Simulation summary

formula, space group, case, functional, remark, "change in the relaxed work of separation per Ca atom (its segregation energy from the crystal to the new surface, negative if it embrittles) [eV]", relative change in the relaxed work of separation (from the pure crystal's) [%]
Co, P6₃/mmc, "(0001) cleavage through a layer of substitutional Ca on Co sites, 4.78 Ca per nm² or 1 per 4 primitive cells of the plane, neutral cell, cut between atomic planes 1.98 Å apart", r²SCAN on rescaled PBEsol geometries, the same calculation in PBEsol missed its lab check, -4.14, -71.6